Calculated properties

crystal & space group & method & result \\
\hline
Y$_3$ScGe$_3$ & R3c & r2SCAN & formation energy -0.97 eV/atom \\
Cs$_6$HTe$_2$F & Fm$\bar{3}$m & r2SCAN+rVV10 & calculated band gap 2.76 eV \\
CaPt$_2$B & P6$_2$22 & r2SCAN, for the best-conducting or the mean polarisation & energy of the lowest plasmon for the best-conducting or the mean polarisation 11.13 eV \\
MgScAl$_3$SiN$_6$ & P2$_1$ & r2SCAN & density 3.30 g/cm³; energy above competing phases 65 meV/atom; cohesive energy 5.73 eV/atom \\